According to ωB97M-V//ωB97X-D3(BJ), the gas-phase insertion Ti(CH3)2Cp2 + SiCl2 → Ti(SiCl2CH3)(CH3)Cp2 has an Eckart tunnelling factor κ at 100 °C for the highest TS of 1, an Eckart tunnelling factor κ at 200 °C for the highest TS of 1, an Eckart tunnelling factor κ at 300 °C for the highest TS of 1 and an Eckart tunnelling factor κ at 400 °C for the highest TS of 1.